DFT results

tetragonal BiOS<sub>2</sub>Sb (P4/nmm), point defect P<sub>S</sub> (1-fold site), with 12.5% phosphorus / HSE06+D3(BJ) (remark: doubtful) / net spin magnetic moment per cell 0.111 μB / maximum local spin moment 0.042 μB / computed largest gap near E<sub>F</sub> 0.263 eV
tetragonal Cl<sub>5</sub>Cs<sub>2</sub>MoO (I4mm), (1 0 0) face, t<sub>film</sub> = 3.6 Å / DFT-r2SCAN / maximum local spin moment 0.480 μB
L10 RhV, point defect Fe<sub>V</sub>, on 1 of 16 sublattice sites / DFT-PBEsol / average DOS within approximately ±0.4 eV of the Fermi level 1.038 states/eV per atom / net spin magnetic moment per cell 0.006 μB / maximum local spin moment 1.369 μB
tetragonal Hf-Zn compound Hf<sub>2</sub>Zn (I4/mmm), (1 0 0) face, t<sub>film</sub> = 6.4 Å / DFT-r2SCAN / average DOS within approximately ±0.2 eV of the Fermi level 1.293 states/eV per atom
Ta4Mo5 (Fmmm) / DFT-r2SCAN / formation energy from the elements -0.14 eV atom⁻¹
Zr5Sc3Si (Fmm2) / DFT-HSE06 / atomic volume 22.0 Å^3/atom
rhombohedral lead cadmium tin selenide (Pb<sub>2</sub>CdSnSe<sub>4</sub>) (R3m), (11-20) face, t<sub>film</sub> = 8.4 Å / DFT (LDA) / EA 4.02 eV
trigonal yttrium scandium gold germanide (YScAu<sub>2</sub>Ge<sub>2</sub>) (P3m1) / PET-MAD-S 1.6 (machine-learned potential) (remark: without LO-TO splitting) / highest phonon wavenumber at q = 0 (without LO–TO splitting) 226 1/cm
trigonal nickel gold tin antimonide (NiAuSnSb) (P3m1) / DFT-HSE06 / computed band gap 0.00 eV
orthorhombic ordered Mg<sub>0.75</sub>Zn<sub>0.25</sub>Se<sub>0.75</sub>Te<sub>0.25</sub> (Pmm2) / B1WC / computed band gap 2.46 eV
monoclinic cadmium tin zinc oxide (CdSnZnO<sub>3</sub>) (P2<sub>1</sub>/m), (0 1 0) face, t<sub>film</sub> = 8.8 Å / HISS / computed band gap 2.29 eV
CaTaIr (P4/nmm), (101) surface, 11.2 Å film / DFT-r2SCAN / average DOS within approximately ±0.2 eV of the Fermi level 0.870 states/eV per atom